Calculated properties

When Ir3Si5 (P21/c) is measured, the band gap is 1.2 eV (direct, optical).
Task: estimate the G0W0 with the Wannier-Mott model (from r²SCAN) result for Ir3Si5 in P2_1/c, No. 14 (remark: with the binding by the Wannier-Mott model).
Answer: calculated optical band gap (G0W0-BSE) 1.28 eV and lowest zero-momentum exciton energy E_X (G0W0/BSE) 1.31 eV